Calculated properties

When a free-standing (001) film of 4 cation layers cut from brookite (Pbca) TiO2 (indexed on a 9.2 × 5.4 × 5.1 Å cell, bare) is calculated with HSE06 on r2SCAN+rVV10 geometries (remark: not checked against measurements), the surface energy γ (mean of both faces) is 1.06 J m-2 and the magnitude of the vacuum-level step across the film is 0.00 eV. When the O atom (of those within 4 Å) whose 1s level changes most at an O vacancy holding one H (charge -1; with two electrons trapped on metals) in a-InGaZnO4 at a low density of 5.24 g/cm³ is calculated with HSE06 on r2SCAN geometries (remark: such values missed their lab check; a learned potential made the glass; some sites may ionize in a larger cell; some sites include a lasting rearrangement of the glass; most sites are probably less stable than at charge +1), the average absolute ¹⁷O quadrupole coupling constant C_Q for 24 sites is 3.93 MHz, the unsigned ¹⁷O QCC (C_Q), min. over 24 sites is 1.60 MHz, the maximum magnitude of the ¹⁷O quadrupolar coupling constant C_Q over 24 sites is 5.82 MHz, the 1σ scatter of absolute ¹⁷O C_Q values over 24 sites is 1.24 MHz, the mean magnitude of the ¹⁷O quadrupolar coupling constant C_Q over the 3 sites coordinated by 2 Ga and 1 Zn is 4.65 MHz and the mean magnitude of the ¹⁷O quadrupolar coupling constant C_Q over the 3 sites coordinated by 2 In and 1 Ga is 5.00 MHz. When a parallel bilayer of MoSe2 sliding from AbA BcB to AbA CaC stacking (sites lettered from the bottom, anions in capitals) is calculated with rev-vdW-DF2 (remark: not checked against measurements; sensitive to the choice of valence shells), the interlayer binding energy per unit area is 22.48 meV/Å^2, the sliding activation barrier Ea is 17.40 meV per unit cell, the interlayer slip barrier per unit interface area is 1.852 meV/Å^2 and the max. interlayer shear stress is 493 MPa. When an In atom (bonded to 5 O at 2.04 to 2.23 Å; 6.5 Å into the amorphous InGaZnO4 from the interface) in a stack of amorphous InGaZnO4 with an amorphous Al2O3 overlayer is calculated with r2SCAN ΔSCF on HSE06 geometries (remark: atoms' shifts narrowly missed their lab check; one small model of the interface), the In 3d core-level shift with respect to the mean binding energy in the a-InGaZnO4 interior is 0.27 eV. We ran TASK on r2SCAN geometries on 3C-SiC (F-43m) with Al on 0.926% of the Si sites (4.5×10²⁰ cm⁻³) (periodic array of neutral dopants, at the undoped r2SCAN lattice, no spin-orbit coupling) (remark: not checked against measurements) and found that its number of mobile holes per impurity atom is 1. When the dissociation of adsorbed SiHBr3 into adsorbed SiBr3 and H on W(110) is calculated with optB88-vdW//rev-vdW-DF2 (remark: not checked against measurements), the ΔEr (each adsorbed species calculated separately) is -2.08 eV. When the reaction SiH3OC(CH3)(CHC(CH3)(O))* → SiH2OC(CH3)(CHC(CH3)(O))* + H* on Sc/Si-terminated ScSi(010) (axes c < a < b) is calculated with r2SCAN+rVV10//rev-vdW-DF2 (remark: not checked against measurements; the program warned about an electronic state; a lower, chelated state may have been missed), the ΔEr (each adsorbed species calculated separately) is -0.13 eV. When a Si atom (in C2H7NSi; bonded to H and N, and to O of the surface) of the adsorbed product of the step O-SiH(NMe2)2* + H → O-SiH(NMe2)* + HNMe2 (earlier: SiH(NMe2)3 binds at O-H and loses NMe2 as HNMe2) on α-cristobalite SiO2(101) with 4.9 single silanols per nm² (coverage 0.61 per nm²) is calculated with PBEsol ΔSCF on r2SCAN+rVV10 geometries (remark: not checked against measurements; the product may have lower forms), the core-level Si 2p3/2 binding-energy shift (relative to Si bonded to H and 3 N in gaseous SiH(NMe2)3) is 1.52 eV. When a cluster of 3 W atoms on a WSe2 monolayer (lowest-energy isomer identified, without surface reaction) is calculated with r2SCAN+rVV10 (remark: this method missed its lab check; rests on an intact structure that is metastable against reacting with the surface), the Eb = [n E_adatom/slab − E_cluster/slab − (n − 1) E_slab]/n is 2.36 eV and the binding energy of one atom to the rest of the adsorbed cluster, relative to an isolated adatom (positive if bound) is 4.06 eV. We ran RPBE ΔSCF on r2SCAN+rVV10 geometries on a surface Ti atom (bonded to 3 O, and to Cl of the adsorbate; 0.6 Å above the adsorbate-free surface's top heavy atom) beside adsorbed atomic Cl on TiN(111), with a full layer of O in the places of the next N, and H on one O in three (coverage 1.08 per nm²) (remark: its lab check passed, but had no case like this; an idealized termination; a bond of the surface opens) and found that its EB(Ti 2p3/2) − EB(substrate Ti 2p3/2) is 0.90 eV. We ran r2SCAN meta-GGA on carbon trapped by the aluminum vacancy in scandium trialuminide (Al3Sc) (Pm-3m, no. 221) (C with 3 Al and 2 Sc neighbors) (remark: not checked against measurements) and found that its interstitial C–vacancy binding energy without zero-point correction (positive = attractive) is 0.11 eV and its binding energy Eb between the vacancy and the C interstitial (zero-point vibrations included, positive if binding is favourable) is 0.11 eV. We ran ωB97M-V/SMD//B3LYP-D4 on the aqueous cleavage of the Si-N bond of Si(OH)3-NHSiH3 (a cluster model of silicon nitride) by HF with H3PO4 (3 further explicit waters, etchant at 1 mol/L, its parts already together, associative path) (remark: this method missed its lab check; the change with temperature is unreliable; ωB97M-V's Si-N barriers are far below those from measured etch rates) and found that its Δ‡G at 80 °C (greatest increase from the reactants or any preceding local minimum) is 54.2 kJ/mol, its log10(k_Eyring/s⁻¹) per bond at 80 °C with 1 mol/L pre-associated etchant is 4.9, its Δ‡G at 160 °C (greatest increase from the reactants or any preceding local minimum) is 71.8 kJ/mol and its log10(k_Eyring/s⁻¹) per bond at 160 °C with 1 mol/L pre-associated etchant is 4.3. When the surface dissociation step AlCl3* + * → AlCl2* + Cl* on Al/Ni-terminated NiAl(110) is calculated with rev-vdW-DF2 (remark: this method missed its lab check), the ETS − EIS, with the adsorbed reactant as initial state is 0.35 eV and the transition-state energy relative to the gas-phase reactant is -1.34 eV. We ran RPBE//rev-vdW-DF2 on an adlayer of acac on Ni/Si-terminated NiSi(010) (axes b < a < c) (1.73 nm² cell, acac: acetylacetonate) (remark: not checked against measurements) and found that its adlayer energy of formation normalized per adsorbate, 0.6 adsorbates per nm², reference gases CH4, H2O and H2 is 4.84 eV, its adlayer energy of formation normalized per adsorbate, 1.2 adsorbates per nm², reference gases CH4, H2O and H2 is 4.92 eV, its adlayer energy of formation normalized per adsorbate, 1.7 adsorbates per nm², reference gases CH4, H2O and H2 is 5.10 eV, its adlayer energy of formation normalized per adsorbate, 2.3 adsorbates per nm², reference gases CH4, H2O and H2 is 5.29 eV, its adlayer energy of formation normalized per adsorbate, 2.9 adsorbates per nm², reference gases CH4, H2O and H2 is 5.66 eV and its adlayer energy of formation normalized per adsorbate, 3.5 adsorbates per nm², reference gases CH4, H2O and H2 is 6.16 eV. When an O atom (neighbours Zn at 1.96 Å (which has 3 O), Zn at 1.96 Å (4 O), Zn at 1.98 Å (4 O), Zn at 2.14 Å (5 O); 3.2 Å from the defect) at an O vacancy holding one H (charge 0; as H on metal; the missing O was bonded to 1 In, 1 Ga and 2 Zn; nearest metals Zn at 1.7 Å, Zn at 1.9 Å, Ga at 2.2 Å, In at 2.3 Å and Zn at 2.8 Å) in a-InGaZnO (In:Ga:Zn = 1:3:6) is calculated with HSE06 on r2SCAN geometries (remark: not checked against measurements; a learned potential made the glass; it may ionize in a larger cell; this form is never the stable one in HSE06), the Fermi contact coupling A_iso of ¹⁷O is -75.1 MHz, the smallest-magnitude ¹⁷O A-tensor principal component is -65.4 MHz, the ¹⁷O hyperfine principal value (intermediate in magnitude) is -65.6 MHz and the oxygen-17 principal hyperfine parameter A of largest magnitude is -94.2 MHz. We ran B2GP-PLYP-D3(BJ)//ωB97X-D3(BJ) on the gas-phase dissociation GaHMeCl → GaHMe + Cl (remark: not checked against measurements) and found that its D_0 is 4.63 eV. When the reaction Ir(C2H4)(Cp)* → Ir(C2H4)* + (Cp)* on Ir(111) is calculated with rev-vdW-DF2 (remark: this method puts whole depositions too far uphill), the ΔEr (each adsorbed species calculated separately) is -0.39 eV. We ran PBEsol + Boltzmann transport with a constant mean free path on RbTe6 (rubidium telluride) (C2/c, no. 15) (r²SCAN geometry, b < a < c setting) (remark: not checked against measurements; without dispersion, so weakly bound layers or chains may lie too far apart) and found that its transverse orbital magnetoresistance Δρ/ρ at Bλ = 100 T nm (averaged over three axes) is 2.6 %, its transverse orbital magnetoresistance Δρ/ρ at Bλ = 1000 T nm (averaged over three axes) is 130 %, its orbital Δρ/ρ (B ∥ I, three-axis average, Bℓ = 100 T nm) is 1.4 % and its orbital Δρ/ρ (B ∥ I, three-axis average, Bℓ = 1000 T nm) is 53 %. We ran r2SCAN+rVV10 on polar orthorhombic (Pca21) HfO2 with Al on 12.5% of the cation sites and Nb on 12.5% of the cation sites (stress-free, one quasi-random Hf24Al4Nb4O64 cell) and found that its volume per cation is 32.66 Å3 and its mean polar shift of the anions from ideal fluorite positions is 0.211 Å. When fluorine incorporated in place of oxygen in an amorphous In-Zn-O network (In-to-Zn ratio of 2 to 1) (O site, pre-defect bonds 2.07/2.10 Å to Zn and 2.17/2.32 Å to In, EF = EC, vs. ½F2 and ½O2) is calculated with r2SCAN meta-GGA (remark: a learned potential made the glass; not checked against measurements; one site in one model), the ΔEf (charge +1) is -1.89 eV. When the gas-phase dissociation W(CO)(PH3) → W(PH3) + CO is calculated with ωB97M-V//ωB97X-D3(BJ) (remark: not checked against measurements; a ground state's spin is unsure), the D_0 is 1.34 eV. We ran r2SCAN+rVV10 on the reaction PH3(g) → PH2* + H* (dissociative adsorption; PH2 goes to the Si atom and H to the Ga atom) at the two atoms of one dimer (bare Si and bare Ga) on bare Si(001)-2×1 surface (A = 2.36 nm² per surface cell) (remark: the adsorbed state is at another site) and found that its ZPE shift of the forward reaction barrier, from the adsorbed state is -0.14 eV and its zero-point correction to E_ads before reaction is 0.09 eV. We ran RPBE on rescaled r2SCAN geometries on cleavage fracture on a (111) plane decorated with Ge_Cu substitutional defects in copper (Cu) (Fm-3m, no. 225) (4.52 Ge atoms/nm² (1 per 4 primitive surface cells), charge-neutral supercell, cleaved between atomic layers 2.06 Å apart) (remark: not checked against measurements) and found that its change in rigid work of separation per Ge atom relative to the pure crystal is -0.64 eV, its critical stress σc for rigid cleavage, estimated at the r²SCAN peak-stress opening is 14.8 GPa and its peak traction change Δσ_max/σ_max,0 relative to the pure crystal (estimated at the r²SCAN peak opening) is -14.7 %. We ran rev-vdW-DF2//r2SCAN+rVV10 on AsH3 adsorbed on H-terminated Ge(100)-(2×1) with one H per dimer atom (molecular adsorbate, areal density 0.78 nm⁻²) (remark: not checked against measurements) and found that its Ead (negative values indicate attraction to the surface) is -0.19 eV. We ran harmonic transition-state theory on r2SCAN+rVV10//rev-vdW-DF2 on the surface dissociation step CH3O* + * → CH3* + O* on Si/Ti-terminated Ti5Si3(0001) (remark: the same calculation in rev-vdW-DF2 missed its lab check on barriers; run without spin, with rev-vdW-DF2's change with spin added; the program warned about an electronic state; an adsorbed atom has sunk below the surface) and found that its log10 kb (s⁻¹ per site, unit coverages) at 300 °C is -20.1. When an O atom (neighbours Ga at 1.82 Å (which has 4 O), In at 2.12 Å (6 O), Zn at 2.14 Å (5 O); 3.02 Å from the defect) at an O vacancy holding one H (charge +1; as H on metal; the missing O was bonded to 2 In and 1 Ga; nearest metals In at 2.1 Å, In at 2.1 Å, Ga at 2.8 Å, Zn at 3.7 Å and Ga at 3.9 Å) in amorphous In-Ga-Zn oxide (In:Ga:Zn = 2:1:1) is calculated with HSE06 ΔSCF on r2SCAN geometries (remark: not checked against measurements; a learned potential made the glass; includes a lasting rearrangement of the glass; without the cell's charged background, about 0.2 eV higher per unit of positive charge), the XPS chemical shift ΔEb of the O 1s level relative to its mean in the defect-free film is -0.56 eV. When interstitial Fe in zinc-blende InP (F-43m) is calculated with DD-RSH-CAM, the Fe–P nearest-neighbour bond length for charge +2 is 2.50 Å and the Fe–P nearest-neighbour bond length for charge +1 is 2.45 Å. When Sb replacing B in Al7BN8 (Cm, no. 8) (atomically ordered alloy) is calculated with HSE06 hybrid DFT (remark: the host's gap may be too narrow), the (0/+2) thermodynamic transition level above the valence band edge is 2.63 eV, the (0/+2) thermodynamic transition level below the conduction band edge is 2.43 eV, the (-2/0) thermodynamic transition level above the valence band edge is 4.00 eV and the (-2/0) thermodynamic transition level below the conduction band edge is 1.06 eV. We ran r2SCAN with HSE06 band edges on Mn replacing Zn in zinc monoxide (ZnO) (remark: this method missed its lab check) and found that its lowest value of q among the stable charge states is 0.00 e. We ran transition-state theory on r2SCAN+rVV10 on the reaction MoCl5 → MoCl5* (between the inhibitors) at a full inhibitor layer of acetylacetone (enol) (bound by Hacac → C5H7O2* + ½ H2; 2.7 per nm²) on bare Co(0001) (1.47 nm² cell, gas at 10 Pa) (remark: not checked against measurements; each molecule is taken to wait as the bound ion; from a constrained structure, not a true saddle; other bonds change too; the inhibitors move aside, over an unknown barrier; the top may be a constrained point on the way into the layer; with estimated vibrations) and found that its log kb (base 10, backward reaction, s⁻¹) at 400 °C is 2.6. We ran r2SCAN+rVV10 with HSE06 band edges on interstitial Zn in monoclinic diarsenic triselenide (under the most favourable growth conditions for the dopant, Δμ_Zn = -1.43 eV relative to the elemental phase) (remark: a lower state may be missing; not checked against measurements) and found that its defect formation energy at the valence band maximum (q = +2) is -0.23 eV, its defect formation energy at the valence band maximum (q = +1) is 1.00 eV, its defect formation energy at the valence band maximum (q = 0) is 2.14 eV and its E_form (EF at midgap) is 1.77 eV. When the reaction SiF* → F* + Si* on Ru(0001) is calculated with harmonic transition-state theory on r2SCAN+rVV10//rev-vdW-DF2 (remark: the same calculation in rev-vdW-DF2 missed its lab check on barriers), the log10 of the forward rate constant in s⁻¹ at 200 °C is -6.0, the log10 of the forward rate constant in s⁻¹ at 300 °C is -2.7, the log10 of the forward rate constant in s⁻¹ at 400 °C is -0.3 and the log10 kb (s⁻¹ per site, unit coverages) at 300 °C is 8.0.